## Zn5STe4 (space group R3m)
PBEsol results
compression modulus: 54 GPa

## potassium silanide (space group P21/m)
LDA results
compression modulus: 18 GPa

## RbTaOI2Br2 (space group C2)
SevenNet-l3i5+D3(BJ) (machine-learned potential) results
compression modulus: 18 GPa

## BaNiZnH6 (space group P-6m2)
PBEsol results
compression modulus: 60 GPa

## CdIn2GeO6 (space group R-3)
PBEsol results
compression modulus: 143 GPa

## Ti2Pt2GaSb (space group I-42d)
PET-OMat-S (machine-learned potential) results
compression modulus: 137 GPa

## Zr3Nb3SiAs2 (space group P-62m)
SevenNet-0 (machine-learned potential) results
compression modulus: 139 GPa

## Ga2Al2As3Sb (space group C2)
rev-vdW-DF2 results
compression modulus: 59 GPa

## Cu2CdPbS2Se2 (space group Fmm2)
PBEsol results
compression modulus: 63 GPa

## ScZrTi2Sb2 (space group I4mm)
MACE-MPA-0 (machine-learned potential) results
compression modulus: 103 GPa

## Cd4AsPAt2 (space group I-4)
PET-MAD-S 1.6+D3(BJ) (machine-learned potential) results
compression modulus: 35 GPa

## Zr3Te5Se (space group R3)
rVV10 results
compression modulus: 29 GPa